Calculated properties

At the r2SCAN meta-GGA level, cubic Ni$_5$AuSe$_8$ (F$\bar{4}$3m) (remark: metallic, and in good metals electrons carry most of the heat) shows a Pugh's ratio B/G of 3.35, a speed of longitudinal sound waves of 4.08 km/s, a shear sound velocity of 1.89 km/s, a mean sound speed of 2.13 km/s, a T$_{Debye}$ of 238 K and a κ$_L$,min of 0.62 W/(m K). At the r2SCAN+rVV10 level, tetragonal Ba$_2$RhN (P4/mmm) (remark: metallic, and in good metals electrons carry most of the heat) shows a Pugh's ratio B/G of 2.30, a speed of longitudinal sound waves of 4.01 km/s, a shear sound velocity of 2.11 km/s, a mean sound speed of 2.35 km/s, a T$_{Debye}$ of 225 K and a κ$_L$,min of 0.47 W/(m K). At the r2SCAN meta-GGA level, orthorhombic PbIn$_2$S$_4$ (Pnma) shows a Pugh's ratio B/G of 2.24, a speed of longitudinal sound waves of 4.13 km/s, a shear sound velocity of 2.19 km/s, a mean sound speed of 2.44 km/s, a T$_{Debye}$ of 257 K and a κ$_L$,min of 0.59 W/(m K). At the r2SCAN meta-GGA level, hexagonal Y$_3$Mg$_3$CuAgZn (P$\bar{6}$) (remark: metallic, and in good metals electrons carry most of the heat) shows a Pugh's ratio B/G of 2.31, a speed of longitudinal sound waves of 4.53 km/s, a shear sound velocity of 2.37 km/s, a mean sound speed of 2.65 km/s, a T$_{Debye}$ of 280 K and a κ$_L$,min of 0.65 W/(m K).